At the PET-OMat-S (machine-learned potential) level, a (100)-oriented surface of ZrMoGe [#62] (3.5 Å slab) shows a surface energy σ of 2.22 J/m2.